Computed values

Task: estimate the VASP (PBE) result for a 20-µm-thick diamond-cubic carbon drift layer doped at 2×10¹⁵ cm⁻³.
Answer: electrical breakdown voltage 3530 V and electron drift velocity at breakdown 1.68 10⁷ cm/s

Task: estimate the PBE bands corrected to HSE06 with PBE electron-phonon scattering, in energy-diffusion and device equations result for a 20 µm thick 3C-SiC layer doped at 7 × 10¹⁵ cm⁻³.
Answer: electrical breakdown voltage 622 V and maximum electric field at breakdown 1.23 MV/cm

Task: estimate the PBE bands corrected to HSE06 with PBE electron-phonon scattering, in energy-diffusion and device equations result for 20 µm of 2H-AlGaN2, doped to 2.2e16 cm⁻³.
Answer: electrical breakdown voltage 1730 V and maximum electric field at breakdown 3.98 MV/cm